DFT (LDA) gives a (201)-oriented pyrite-type copper ditelluride surface an E_surf of 0.47 J/m².

DFT (r2SCAN) predicts that CoOs2As6 (space group #2) (gap: HSE06, wavelength: 248, thickness: 500) has a theoretical Kane energy at the minimum direct band gap of 0.20 eV.

DFT (r2SCAN) predicts that LiMg2Ga4 (space group I4/mmm) has a width of the photon-energy range with indefinite permittivity of 0.00 eV, a chroma C* of 3, a lightness in CIE L*a*b* colour space of 92, a colour coordinate a* of -2, a b* of -1 and a smallest principal plasma frequency ħω_p of 6.02 eV.

DFT (r2SCAN) predicts that SiTe2 (silicon ditelluride) (space group #217) has a modulus of elasticity in shear of 7 GPa and a Young's modulus of 18 GPa.